First-principles data

[PBE+D3(BJ)] In2Ga2SSe3 (P3m1), +4.5% biaxial strain in the (0001) plane, other dimensions held: energy difference ΔE with respect to the unstrained lattice = 28.78 meV atom⁻¹, half-trace of the in-plane stress tensor (compression negative) = 3.568 GPa
[SevenNet-l3i5 (machine-learned potential)] crednerite CuMnO2, uniaxial [010] strain of +0.75%: energy difference ΔE with respect to the unstrained lattice = 0.315 meV atom⁻¹, axial stress under uniaxial loading (tensile positive) = 1.103 GPa
[SevenNet-0 (machine-learned potential)] MgZn2O3 (Imm2), under uniaxial strain of +2.4% in the [001] direction, other dimensions fixed: energy difference ΔE with respect to the unstrained lattice = 3.245 meV atom⁻¹, axial stress under uniaxial loading (tensile positive) = 3.480 GPa
[GGA-PBE] zinc-blende HfC (F-43m), -1.5% uniaxial strain along [001]: energy difference ΔE with respect to the unstrained lattice = 0.364 meV atom⁻¹, axial stress under uniaxial loading (tensile positive) = -0.358 GPa
[SevenNet-0 (machine-learned potential)] ordered BaZr0.5Ti0.5O3 (P4/mmm), (001) biaxial strain, ε∥ = +2%, ε⊥ = 0: energy difference ΔE with respect to the unstrained lattice = 12.60 meV atom⁻¹, half-trace of the in-plane stress tensor (compression negative) = 6.751 GPa
[GGA-PBEsol] α-Fe, under uniaxial strain of +2.25% in the [110] direction, other dimensions fixed (remark: doubtful): energy difference ΔE with respect to the unstrained lattice = 5.196 meV atom⁻¹
[PET-OMat-S (machine-learned potential)] ordered Ge0.75Si0.25 (P3m1), +4.5% [0001]/[11-20] shear strain: energy difference ΔE with respect to the unstrained lattice = 5.775 meV atom⁻¹, shear stress τ = 1.813 GPa
[GGA-PBEsol] CsCl-type TaMo, +5.4% [001]/[110] shear strain (remark: doubtful): energy difference ΔE with respect to the unstrained lattice = 8.140 meV atom⁻¹
[SevenNet-0 (machine-learned potential)] AgAl (R-3m), uniaxial [0001] strain of +1.6%: energy difference ΔE with respect to the unstrained lattice = 1.293 meV atom⁻¹, axial stress under uniaxial loading (tensile positive) = 1.482 GPa
[r2SCAN+D3(BJ)] MgSnO2 (Imma), uniaxial [010] strain of -2.4%: energy difference ΔE with respect to the unstrained lattice = 6.703 meV atom⁻¹, axial stress under uniaxial loading (tensile positive) = -5.478 GPa
[PET-MAD-S 1.6+D3(BJ) (machine-learned potential)] BaPbSn2F8, two-dimensional structure, ε_biax = +3% in plane: energy difference ΔE with respect to the unstrained lattice = 9.578 meV atom⁻¹, average in-plane stress (tensile positive) = 1.756 N/m
[r²SCAN] LaTaN2O (Fmmm), uniaxial [010] strain of -2%: energy difference ΔE with respect to the unstrained lattice = 5.642 meV atom⁻¹, axial stress under uniaxial loading (tensile positive) = -6.754 GPa